Task: estimate the r2SCAN+D3(BJ) result for a Hg-for-Sb substitution in paraelectric antimony sulfide iodide (1-in-8 replacement).
Answer: substitution energy E_sub 1.84 eV

Q: What does DFT (PBEsol) give for an In-for-Mg substitution in AuMgCa₄ [F4̄3m] (1-in-4 replacement)?
A: The substitution energy E_sub is -0.89 eV.

Task: estimate the mBEEF result for Ca substituting for Sr in Sr2PtNSb [P4/mmm] (1 in 12) (remark: doubtful: it includes the strain energy of another functional's geometry).
Answer: substitution energy E_sub 0.14 eV

Q: What does optB88-vdW give for a Fe-for-Ir substitution in D019 Ir₃Mo (1-in-18 replacement) (remark: doubtful: it includes the strain energy of another functional's geometry)?
A: The substitution energy E_sub is 0.25 eV.

Task: estimate the PET-OMat-S (machine-learned potential) result for a Co-for-Au substitution in AgAuPdCa [I4̄m2] (1-in-8 replacement).
Answer: substitution energy E_sub 2.15 eV

Q: What does PET-MAD-S 1.6 (machine-learned potential) give for a Si-for-C substitution (site 2 of 6) in ZrHf₂Al₄C₆ [R3m] (1-in-24 replacement)?
A: The substitution energy E_sub is 3.68 eV.

Q: What does MACE-MPA-0+D3(BJ) (machine-learned potential) give for Sb substituting for Sn in Li2HgSnTe4 [I-42m] (1 in 4)?
A: The substitution energy E_sub is 0.92 eV.

Q: What does DFT (r2SCAN) give for In substituting for Si in YRh4Si2 [P42/mnm] (1 in 8)?
A: The substitution energy E_sub is 2.22 eV.

Task: estimate the rVV10 result for a Sb-for-Te substitution in VHfS₂Te₂ [P2/m] (1-in-8 replacement).
Answer: substitution energy E_sub 1.03 eV

Task: estimate the mBEEF result for an Al-for-Sb substitution (6-fold site) in Sb₄Te₃ [R3̄m] (1-in-16 replacement).
Answer: substitution energy E_sub -0.54 eV

Task: estimate the GAM result for Bi substituting for Te (next to 2 Cd and 2 Mg) in MgCd3Te4 [Amm2] (1 in 16) (remark: doubtful: it includes the strain energy of another functional's geometry).
Answer: substitution energy E_sub 2.25 eV

Task: estimate the DFT (r2SCAN) result for a Ni-for-Ta substitution in tantalum tetratelluride (TaTe₄) [C2/c] (1-in-6 replacement) (remark: doubtful).
Answer: substitution energy E_sub 2.04 eV

Q: What does DFT (r2SCAN) give for Si substituting for N (site 2 of 4) in Y6ScGaN8 [R-3m] (1 in 24)?
A: The substitution energy E_sub is 6.63 eV.

Task: estimate the r2SCAN+rVV10 result for a Li-for-Cu substitution in GaCuHf₄C₂ [P6̄m2] (1-in-4 replacement).
Answer: substitution energy E_sub 0.77 eV

Q: What does BEEF-vdW give for a Ga-for-In substitution in InCu₃Sr₂Ge₄ [P4̄m2] (1-in-4 replacement) (remark: doubtful: it includes the strain energy of another functional's geometry)?
A: The substitution energy E_sub is -0.27 eV.

Task: estimate the MACE-MPA-0 (machine-learned potential) result for Mo substituting for Fe (site 1 of 3) in Fe3Co5 [P4mm] (1 in 12).
Answer: substitution energy E_sub 0.97 eV

Q: What does PET-OMat-S (machine-learned potential) give for a Hg-for-Ga substitution in GaIr₆Ru [P4/mmm] (1-in-4 replacement)?
A: The substitution energy E_sub is 2.41 eV.

Q: What does PET-OMat-S (machine-learned potential) give for a Pt-for-Ge substitution in α-PbO2-type germanium oxide [Pbcn] (1-in-16 replacement)?
A: The substitution energy E_sub is 3.51 eV.

Task: estimate the DFT (PBEsol) result for Te substituting for Se in Ni3InSnSe2 [R-3m] (1 in 8).
Answer: substitution energy E_sub 0.74 eV

Q: What does DFT (r2SCAN) give for As substituting for N (site 2 of 4) in In2AlN3 [R3] (1 in 24)?
A: The substitution energy E_sub is 2.83 eV.

Q: What does DFT (PBEsol) give for a Ca-for-Mg substitution in Ga₂MgSe₂Te₂ [P1] (1-in-5 replacement)?
A: The substitution energy E_sub is -0.86 eV.

Q: What does DFT (r2SCAN) give for a Zr-for-Hf substitution (10-fold site) in Ga₂PtHf₂ [C2/m] (1-in-12 replacement)?
A: The substitution energy E_sub is -0.23 eV.

Q: What does r2SCAN+rVV10 give for an As-for-S substitution (site 1 of 5) in Sn₂Pb₄S₅Se [Pm] (1-in-20 replacement) (remark: doubtful: it includes the strain energy of another functional's geometry)?
A: The substitution energy E_sub is 1.45 eV.

Task: estimate the DFT (r2SCAN) result for a Te-for-P substitution (site 2 of 2) in orthorhombic cadmium diphosphide (1-in-16 replacement).
Answer: substitution energy E_sub 1.48 eV